Calculated properties

Within PBEsol, V_Fe× in ordered FeGa₀.₅Al₀.₅ [Fm-3m] (supercell of 32 atoms) is found to have a DOS within ~0.4 eV of EF of 1.069 states/eV per atom, a spin polarisation near the Fermi level of -55.41 % and a total spin magnetic moment of the cell of 10.49 μB.

The (110) surface of V₂RhPd₂ [I4/mmm] (7.6 Å thick) was studied in vdW-DF2, where its work function φ equals 4.97 eV.

A neutral W-on-Mo antisite in TaWMo2 [P4/mmm] (32-atom cell) was studied in r²SCAN+D3(BJ)-ATM, where its DOS within ~0.4 eV of EF equals 0.441 states/eV per atom.

The (110) surface of In₂GeSTe₂ [I4mm] (11.8 Å thick) was studied in MS0 (remark: doubtful: it includes the strain energy of another functional's geometry), where its γ_surf equals 0.13 J/m^2.